ωB97X-D3(BJ) gives the transition state of the gas-phase protolysis Ir(EtCp)(CO)2 + HCl → IrCl(CO)2 + EtCpH (singlet path; EtCpH: 1-ethylcyclopentadiene) a Ir-C distance (breaking bond) of 2.23 Å, a Ir-C Mayer bond order (breaking bond) of 1.70, a H-Cl distance (breaking bond) of 1.76 Å, a H-Cl Mayer bond order (breaking bond) of 0.39, a Ir-Cl distance (forming bond) of 3.27 Å and a Ir-Cl Mayer bond order (forming bond) of 0.20.
ωB97X-D3(BJ) gives the gas-phase ligand exchange Ir(EtCp)(CO)2 + AlCl3 → IrCl(CO)2 + Al(EtCp)Cl2 a Ir-C distance (reacting bond in the first reactant) of 2.23 Å, a Ir-C Mayer bond order (reacting bond in the first reactant) of 1.79, a Hirshfeld charge on the Ir in the first reactant of 0.04 e, a Al-Cl distance (reacting bond in the second reactant) of 2.07 Å, a Al-Cl Mayer bond order (reacting bond in the second reactant) of 1.27 and a Hirshfeld charge on the Al in the second reactant of 0.54 e.